Calculated properties

When CdBe₂S₂Se in Imm2 is calculated with PBEsol, the shear modulus (Hill average) is 39.45 GPa, the Young's modulus (Hill average) is 101.1 GPa, the Poisson's ratio (Hill average) is 0.281, the longitudinal speed of sound in a polycrystal is 5.530 km/s and the transverse speed of sound in a polycrystal is 3.052 km/s.
When Ru₃Rh₂Ag in P3m1 is calculated with PBEsol, the bulk modulus is 267 GPa.
When Ti₃Se in Cmcm is calculated with SevenNet-0 (machine-learned potential) (remark: doubtful: it relaxed to a cell whose proportions differ from the given one's by over 8%), the lowest optical phonon at the zone centre (negative if imaginary) is 82.35 cm⁻¹.
We ran LDA on MgYAu2 in Fm-3m and found that its formation energy is -0.81 eV/atom.
We ran HSE06 on CaSn₂Se₃ in Immm and found that its formation energy is -0.98 eV/atom.
When KAuBr2 in P63/mmc is calculated with HSE06 (remark: without LO-TO splitting), the highest zone-center phonon is 251 cm-1.
When NbVMo₄ in Cmmm is calculated with HSE06, the formation energy is -0.11 eV/atom.
We ran LAK on AgTlInAlF₆ in F-43m and found that its volume is 15.7 Å³/atom.
We ran HSE06 on NiCuAs₂ in P-3m1 and found that its volume is 15.1 Å³/atom.
We ran PBEsol on TaTi₂SiC₄ in P3m1 ([0001] axis strained by -2.4%, remaining dimensions unchanged) (remark: without LO-TO splitting) and found that its highest zone-center phonon is 773 cm-1.
We ran r2SCAN on GaAl₂As₃ in Cmc2₁ and found that its electron effective mass is 0.21 m_e.
When CaAg₂GeSi in I4mm is calculated with r2SCAN, the formation energy is -0.31 eV/atom.